Simulation summary

A C atom (in C6H20AlN3; bonded to 3 H and N; C-N 1.45 Å) of reacted Al(NMe2)3 (turned into C6H20AlN3 (with H2 from the slab, on O)) on OH-terminated α-quartz SiO2(0001) with 9.7 OH nm⁻² as geminal silanols (coverage 0.70 per nm²) was studied in r2SCAN ΔSCF on r2SCAN+rVV10 geometries (remark: its lab check passed, but had no case like this; other products may be lower), where its BE(C 1s) relative to E_vac of the surface prior to adsorption (single-line experimental calibration) equals 291.18 eV.

A C atom (in a molecule with no bond to the surface; bonded to H, 2 C and Ru; one of 8 alike) of intact adsorbed Ru(EtCp)2 on clean MgO(100) slab (coverage 0.71 per nm²) was studied in HSE06 ΔSCF on r2SCAN+rVV10 geometries (remark: its lab check passed, but had no case like this), where its BE(C 1s) relative to E_vac of the surface prior to adsorption (single-line experimental calibration) equals 289.26 eV.